Computed values

Q: What does GGA-PBE give for a substitutional Bi impurity at the Sr site (BiSr) in SrHfO₃ (Imma) (1 out of 6) (remark: doubtful: the cells may differ in a second way, such as a distortion that only some of them made, so their differences needn't come from the stated change)?
A: The average of the 5 shortest interatomic distances from the doping site is 2.558 Å.

Task: estimate the GGA-PBEsol result for a substitutional Zn impurity at the In site (ZnIn) (5-fold site) in gamma-In₂Se₃ (1 out of 12) (remark: doubtful: the cells may differ in a second way, such as a distortion that only some of them made, so their differences needn't come from the stated change).
Answer: average of the 5 shortest interatomic distances from the doping site 2.666 Å

Q: What does GGA-PBEsol give for As substituting for S in Ag2S (Cmcm) (under -1% of biaxial strain in the (001) plane, 12.5% As)?
A: The average of the 5 shortest interatomic distances from the doping site is 2.624 Å and the ΔV_atom/V_atom is 0.567 %.